Calculated properties

According to SevenNet-0 (machine-learned potential), VMo$_{3}$Ge$_{4}$Si$_{4}$ (Imm2, No. 44) (-1.2% biaxial strain in the (001) plane) has a strain energy of 3.610 meV/atom and a direction-averaged in-plane stress σ$_{ip}$ (positive for tension) of -3.373 GPa.
According to r2SCAN+rVV10, γ-GeTe (Pnma, No. 62) (+1% biaxial strain in the (001) plane) has a strain energy of 0.991 meV/atom and a direction-averaged in-plane stress σ$_{ip}$ (positive for tension) of 0.645 GPa.
According to MACE-MPA-0 (machine-learned potential), MnCo intermetallic (R$\bar{3}$m, No. 166) (-2% uniaxial strain along [11-20]) has a strain energy of 3.818 meV/atom and an applied uniaxial stress (σ > 0 for tension) of -5.925 GPa.
According to PBE+D3, BiSb$_{3}$Se$_{3}$Te$_{3}$ (R3m, No. 160) (-0.8% uniaxial strain along [100]) has a strain energy of 0.340 meV/atom and an applied uniaxial stress (σ > 0 for tension) of -0.440 GPa.